Simulation summary

crystal & symmetry & theory & remark & result \\
\hline
MnPd(110)/trigonal Si$_{3}$N$_{4}$(10$\bar{1}$0) interface & - & r2SCAN+rVV10 & - & shortest interatomic distance across the interface 1.99 Å; interface dipole (ID) -0.504 eV \\
Ta(110)/ZrOS(110) interface & - & r2SCAN+rVV10 with HSE06 band edges & this method failed a lab check: a barrier's change between two metals on one substrate & Schottky barrier height for electrons 0.622 eV; Schottky barrier height for holes 2.86 eV \\
Ho on an In$_{2}$AsP(001) substrate & - & r2SCAN meta-GGA & - & interface energy -3.27 J/m2 \\
Cu2Al3 & P-3m1 & r2SCAN meta-GGA & - & incompressibility 117 GPa \\
TmTl(110)/Rb$_{2}$Te(110) interface, fit 3 & - & r2SCAN+rVV10 & this method failed a lab check: work of separation & interface separation energy 0.590 J/m2 \\
LaMg(100)/VP(10$\bar{1}$0) interface & - & r2SCAN+rVV10 & - & interface separation energy 2.41 J/m2; shortest interatomic distance across the interface 2.77 Å; contact potential -2.38 eV \\
Pnma Sb2Se3(101) on Fd-3m Ge(110), fit 3 & - & r2SCAN+rVV10 & - & interface separation energy 0.844 J/m2; shortest interatomic distance across the interface 2.47 Å; interface dipole (ID) 0.254 eV \\
YAlO$_{3}$(100)/La$_{2}$Zr$_{2}$O$_{7}$(110) interface, fit 2 & - & r2SCAN+rVV10 & - & interface separation energy 1.25 J/m2; shortest interatomic distance across the interface 1.94 Å; interface dipole (ID) 0.499 eV \\
P-4m2 AlInAs2(100) [zincblende (110)] on F-43m ScNiSb(110) & - & r2SCAN+rVV10 & - & interface separation energy 2.06 J/m2; shortest interatomic distance across the interface 2.45 Å; interface dipole (ID) 0.309 eV \\
TaSi$_{2}$ on an AlGaSb$_{2}$(110) substrate & - & r2SCAN meta-GGA & - & interface energy 1.60 J/m2 \\
Cu$_{2}$GeTe$_{3}$(010)/Zn$_{2}$V$_{2}$O$_{7}$(110) interface & - & r2SCAN+rVV10 & - & shortest interatomic distance across the interface 1.99 Å; interface dipole (ID) -0.836 eV \\
MgAu(110)/YOF(0001) interface & - & r2SCAN+rVV10 & this method failed a lab check: work of separation & interface separation energy 0.619 J/m2 \\